DFT results

We ran DFT (PBEsol) on Ag4SeTe (Pc) (remark: without LO-TO splitting) and found that its highest Γ-point phonon frequency is 163 cm⁻¹. When W2Mo2S7Se (Pm, No. 6) is calculated with PET-OMAD-S+D3(BJ) (machine-learned potential) (remark: without LO-TO splitting), the highest Γ-point phonon frequency is 449 cm⁻¹. When In4AlAs5 (R3m, No. 160) is calculated with DFT (PBE) (remark: without LO-TO splitting), the highest Γ-point phonon frequency is 340 cm⁻¹. When Ti2SiGe (C2/m) is calculated with PET-OMat-S (machine-learned potential) (remark: without LO-TO splitting), the highest Γ-point phonon frequency is 359 cm⁻¹.